Computed values

[LDA+U] MgZnO2 (space group P3m1), under uniaxial strain of -1.5% in the [11-20] direction: energy difference ΔE with respect to the unstrained lattice = 1.154 meV per atom, uniaxial stress (tension positive) = -2.052 GPa
[PBEsol] Fe5Si (space group P-62m), +1% biaxial (0001) strain at constant perpendicular cell length (remark: doubtful): energy difference ΔE with respect to the unstrained lattice = 4.184 meV per atom
[PBEsol] In2SnGeGa2Se6 (space group Amm2), +2.25% biaxial strain in the (001) plane, other dimensions held (remark: doubtful): energy difference ΔE with respect to the unstrained lattice = 9.932 meV per atom
[r²SCAN+D3(BJ)] SnSSe (space group P6_3mc), (0001) in-plane biaxial strain of +3%: energy difference ΔE with respect to the unstrained lattice = 18.53 meV per atom, average of the two in-plane principal stresses (tension taken as positive) = 3.854 GPa